Simulation summary

We ran r2SCAN on TbAgGa₂ (112) (Cmcm, no. 63) and found that its vacuum work function is 3.94 eV.

We ran r²SCAN+rVV10 on the (331) surface of Gd2IrHg (Fm-3m) and found that its vacuum work function is 3.53 eV.

We ran r2SCAN on the (211) surface of FeCo8 (I4/mmm) and found that its vacuum work function is 4.52 eV.

When the (201) surface of CaPtGe (P213) is calculated with r2SCAN, the vacuum work function is 3.85 eV.

We ran r2SCAN on NbRh₄In₃ (116) (I4/mmm, no. 139) and found that its vacuum work function is 4.24 eV.

When Dy₃Ir₇B₂ (011̄8) (R3̄m, no. 166) is calculated with r2SCAN, the vacuum work function is 4.29 eV.

We ran r2SCAN on Zr₂ZnC (010) (Cmcm, no. 63) and found that its vacuum work function is 4.57 eV.

We ran r2SCAN on GdNi₂B₂ (111̄) (C2/c, no. 15) and found that its vacuum work function is 2.64 eV.

When ZnTi₄N₃ (101̄0) (P6₃/mmc, no. 194) is calculated with r2SCAN, the vacuum work function is 3.16 eV.

When Fe₃Ir₄ (311̄) (C2/m, no. 12) is calculated with r2SCAN, the vacuum work function is 5.11 eV.

When LiPrGe₂ (210) (Pnma, no. 62) is calculated with r2SCAN, the vacuum work function is 3.65 eV.

We ran r2SCAN on SrPd₄Si (011) (Pnma, no. 62) and found that its vacuum work function is 3.00 eV.